{"compound": "m-HfO2(-111) surface without adsorbates", "system": "band of the antisymmetric Hf-O stretch of O bonded to two Hf (one mode per cell) at the reacting site after the step HfCl3* → HfCl2* + Cl* (earlier: HfCl4 dissociates at its bond to Cl), 1.3 nm² cell", "method": "GGA-PBEsol", "remark": "not checked against measurements; the product may have lower forms; rough, from few k-points", "infrared intensity (per cell, summed over both in-plane directions) [km/mol]": 380}